Simulation summary

We ran r2SCAN meta-GGA on Al5CoY in P4/mmm (using the ScCoAl5 cell parameters) and found that its electronic density of states near the Fermi level (within about 0.2 eV) is 0.246 states/eV per atom. When TlSr in Pm-3m is calculated with r2SCAN meta-GGA, the electronic density of states near the Fermi level (within about 0.2 eV) is 0.525 states/eV per atom and the average electron speed at the Fermi level is 8.717 10⁵ m/s. When AuV in P4/nmm (using the TiAu cell parameters) is calculated with r2SCAN meta-GGA, the electronic density of states near the Fermi level (within about 0.2 eV) is 0.697 states/eV per atom, the spin polarisation near the Fermi level is 20.54 %, the maximum atom-resolved spin moment is 0.993 μB, the isotropically averaged Drude plasma energy is 4.139 eV, the free-carrier plasma energy in the ab plane is 4.470 eV and the c-axis Drude plasma frequency is 3.381 eV. We ran WC on GaCo2Ta in Fm-3m and found that its electronic density of states near the Fermi level (within about 0.2 eV) is 0.368 states/eV per atom, its average electron speed at the Fermi level is 3.127 10⁵ m/s, its spin polarisation near the Fermi level is 27.46 % and its maximum atom-resolved spin moment is 1.000 μB. We ran rMS-RPBEl on AlGa4N2As3 in R3m ((0001)-plane biaxial strain: +1%, cell clamped out of plane) and found that its electronic density of states near the Fermi level (within about 0.2 eV) is 0.100 states/eV per atom. When InCu2 in Fd-3m is calculated with PBEsol+SOC, the electronic density of states near the Fermi level (within about 0.2 eV) is 0.240 states/eV per atom. We ran DFT-LDA on SnIrCa in P4/nmm ((001) biaxial strain, ε = +1.5%) and found that its electronic density of states near the Fermi level (within about 0.2 eV) is 0.492 states/eV per atom. When TiTaWCu in F-43m is calculated with r2SCAN meta-GGA, the electronic density of states near the Fermi level (within about 0.2 eV) is 0.873 states/eV per atom, the average electron speed at the Fermi level is 3.367 10⁵ m/s, the isotropically averaged Drude plasma energy is 4.626 eV and the orientation-averaged ρλ product is 8.928 10⁻¹⁶ Ω m². When V4WNb in F-43m (using the MnWV4 cell parameters) is calculated with WC, the electronic density of states near the Fermi level (within about 0.2 eV) is 0.515 states/eV per atom. When PdWNbZr in Immm is calculated with r2SCAN+D3(BJ)-ATM, the electronic density of states near the Fermi level (within about 0.2 eV) is 0.740 states/eV per atom. We ran HISS on Ni5V in P-62m and found that its electronic density of states near the Fermi level (within about 0.2 eV) is 0.646 states/eV per atom. We ran TASK on Pd7V in I4/mmm (uniaxial [110] strain of -1%) and found that its electronic density of states near the Fermi level (within about 0.2 eV) is 0.864 states/eV per atom. We ran r2SCAN meta-GGA on HfW2SiC4 in P3m1 and found that its electronic density of states near the Fermi level (within about 0.2 eV) is 0.197 states/eV per atom. We ran r2SCAN+D3(BJ)-ATM on InPdTi in Cmcm and found that its electronic density of states near the Fermi level (within about 0.2 eV) is 0.494 states/eV per atom, its spin polarisation near the Fermi level is -16.15 % and its maximum atom-resolved spin moment is 0.585 μB. We ran SCAN+rVV10 on CSi3 in P-6m2 ((0001) biaxial strain, ε = +0.75%) and found that its electronic density of states near the Fermi level (within about 0.2 eV) is 0.120 states/eV per atom, its elastic strain energy is 1.327 meV atom⁻¹ and its average in-plane stress (tensile positive) is 2.051 GPa. We ran r2SCAN+SOC on InNbTi in I4mm (using the HfNbIn cell parameters) and found that its electronic density of states near the Fermi level (within about 0.2 eV) is 1.195 states/eV per atom and its average electron speed at the Fermi level is 2.385 10⁵ m/s.